{"compound": "amorphous Si3N4 with 4.3 NH2 and 4.3 NH per nm²", "system": "etch step (*N)2(*NH)Si(NH2) + HF(g) → (*N)(*NH)SiF(NH2) + *NH (HF breaking the Si-N back bond (to *N)), at the Si that starts bonded to N at 1.71, N at 1.71, N at 1.81 and N at 1.85 Å, whose 1.85 Å bond breaks, 1.16 nm² cell", "method": "r2SCAN+rVV10", "remark": "its edge-sharing tetrahedra may be unusually reactive; one patch of a glass that a learned potential made; one site of one small amorphous model; the surface is metastable, as it has a lower form", "final-state length of the newly formed Si–F bond [angstrom]": 1.62, "final-state length of the newly formed N–H bond [angstrom]": 1.01}
{"compound": "dimer-reconstructed (100) face of Si0.5Ge0.5 with OH bound to each dimer's silicon atom and H to its germanium partner, alternating sides along the row", "system": "etch step (*GeH)(*Si)2Si(OH) + HF(g) + H2O(g) → (*Si)2SiF(OH) + *GeH2 + H2O(g) (HF breaking the Si-Ge dimer bond, with H2O as the proton's relay), Si site, nearest neighbors before the step: O 1.66 Å, Si 2.35 Å, Si 2.36 Å, Ge 2.47 Å, bond broken: 2.47 Å, cell area: 1.22 nm²", "method": "r2SCAN+rVV10", "remark": "one random arrangement of the alloy", "final-state length of the newly formed Si–F bond [angstrom]": 1.61, "final-state length of the newly formed Ge–H bond [angstrom]": 1.53}